crystal, symmetry, case, functional, remark, ΔE_f [eV atom⁻¹]
trigonal IrKS2, #164, -, MS-PBEl, doubtful: it includes the strain energy of another functional's geometry, -0.60
monoclinic Zr4S5SeTe2, #6, -, r²SCAN+D3(BJ), -, -1.62
Cu9AlIn2, Immm, -, PET-OMat-S (machine-learned potential), -, -0.03
triclinic Cd4As7P, #1, -, DFT-r2SCAN, -, -0.14
YSeF, P63/mmc, -, vdW-DF2, doubtful: it includes the strain energy of another functional's geometry, -2.99
Ti2IrCo2PtAl2, P-4m2, -, revTPSS, doubtful: it includes the strain energy of another functional's geometry, -0.80
rhombohedral Rh2BaSb, #166, -, MACE-MPA-0 (machine-learned potential), -, -0.53
trigonal RhPCl2, #156, "ultrathin sheet, 1 monolayer", r²SCAN+D3(BJ), -, -0.92
monoclinic Ga3In6BP4As6, #5, -, DFT-PBEsol, doubtful: it relaxed to a cell whose proportions differ from the given one's by over 8%, -0.15
monoclinic Sn6Ni3CoY, #8, -, DFT-PBEsol, -, -0.35
HfZrTaTe6, Cm, -, rVV10, -, -0.59
tetragonal PtTi2, #139, -, DFT-HSE06, doubtful: it includes the strain energy of another functional's geometry, -0.79
tetragonal V2TiGe2, #127, -, AM05, doubtful: it includes the strain energy of another functional's geometry, -0.43
La2Y2Al3Ga, P-4m2, -, PET-OMAD-S (machine-learned potential), -, -0.42
monoclinic CuNi8Co4, #12, -, r²SCAN+rVV10, doubtful: it includes the strain energy of another functional's geometry, 0.02
SrAu2Al2, P4/nmm, -, DFT-r2SCAN, -, -0.70
tetragonal Ga4Co5Mn, #123, -, DFT-HSE06, doubtful: it includes the strain energy of another functional's geometry, -0.14
In7Ag, P-6m2, -, DFT (LDA), -, 0.06
hexagonal Sn2Ta, #180, -, DFT-r2SCAN, -, 0.13
NiN2S2, C2/m, -, PET-OMat-S+D3(BJ) (machine-learned potential), -, -0.24
tetragonal U2SiGeO8, #82, -, DFT-HSE06, doubtful: it includes the strain energy of another functional's geometry, -2.94
tetragonal AuPtW, #129, -, vdW-DF3-opt2, doubtful: it includes the strain energy of another functional's geometry, -0.13
monoclinic Nb2Zr2C3, #12, -, DFT-PBEsol, -, -0.81
tetragonal NbTa2O6, #136, -, OFR2, doubtful: it includes the strain energy of another functional's geometry, -2.69
Sn5CdTe5Se, Cm, -, BEEF-vdW, doubtful: it includes the strain energy of another functional's geometry, -0.31
Cr2Te2BrI, Pmm2, -, HSE06+D3(BJ), doubtful: it includes the strain energy of another functional's geometry, -0.85
InAlGaAs2Sb, P1, -, PET-OMAD-S (machine-learned potential), -, -0.23
Sn5Ge3O8, Pmm2, "sheet, 1 layer", rev-vdW-DF2, -, -1.32
orthorhombic HfGe2, #63, -, DFT-r2SCAN, -, -0.48
Sc2Ag3, I4/mmm, -, DFT (LDA), doubtful: it includes the strain energy of another functional's geometry, -0.33
Cd4Mg3ZnO8, P1, -, MACE-MPA-0 (machine-learned potential), -, -1.79
LaGa2Ge2, P-3m1, -, PET-OMat-S (machine-learned potential), -, -0.46